First-principles data

- CeCuOTe (P21/m): DFT (r2SCAN) effective density of valence states at 300 K 2.4e+20 per cm³, distance to the next valence band of its spin 0.03 eV, distance to the valence top of the other spin 0.54 eV
- RuRh5Pd2 (I4/mmm): DFT (r2SCAN) nearest neighbours (Rh–Rh) 2.65 Å, nearest neighbours (Ru–Rh) 2.65 Å, nearest neighbours (Pd–Pd) 2.70 Å
- Ca2Cd2Sb3 (C2/m): r2SCAN+rVV10 energy of formation -0.72 eV/atom
- Rb2WI2Cl4 (I4/mmm): r2SCAN+U+rVV10 hole mass (in the ab plane) 2.3 m_e, hole mass (along c) 1.9 m_e
- TaNiAu (C2/m): DFT (r2SCAN) states at the Fermi level 0.57 per eV per atom
- Fe3(SO4)4·2H2O (P21/c): r2SCAN+U net moment 0.00 μB/atom
- Au2ZrGa (Fm-3m): DFT (r2SCAN) colour CIELAB (L*) 82, colour CIELAB (a*) 2, colour CIELAB (b*) 9, colour CIELAB (C*) 9
- TlV2Cl8 (C2/m): r2SCAN+U+rVV10 elastic constant (C11) 25.3 GPa, elastic constant (C12) 6.7 GPa, elastic constant (C13) 11.6 GPa, elastic constant (C22) 22.5 GPa, elastic constant (C23) 7.0 GPa, elastic constant (C33) 23.0 GPa